Computed values

[HISS] a Si dangling bond (backed by two Si and one Ge) near the interface of HfO2/SiO2 on Si0.5Ge0.5(001) strained to Si, 0.6 Å into the Si0.5Ge0.5 from interface 1, the upper (001) face of Si0.5Ge0.5 against SiO2 (remark: one site in one model; one charge is only metastable; the same calculation in HSE06 failed its lab check on Si and SiC): energy of the +1/0 transition level relative to the valence-band edge of Si0.5Ge0.5 = -0.21 eV
[r2SCAN meta-GGA] a Si vacancy near the interface of pseudomorphic Si0.5Ge0.5 on Si(001), 2.1 Å into the Si0.5Ge0.5 from interface 1, at a site bonded to 2 Ge + 2 Si (remark: one site in one model; the same calculation in HSE06 missed its lab check): energy of the -1/-2 transition level relative to the valence-band edge of Si0.5Ge0.5 = 0.21 eV
[HISS] interstitial H near SiO2 on Si-strained Si0.5Ge0.5(001), 5.6 Å into the amorphous SiO2 from interface 1, bonded to 1 O at charge +1, bonded to 1 Si at charge -1 (remark: one site in one model; a metastable level in HSE06; its depth differs with its charge; the same calculation in HSE06 missed its lab check): energy of the 0/-1 transition level relative to the valence-band edge of Si0.5Ge0.5 = 0.13 eV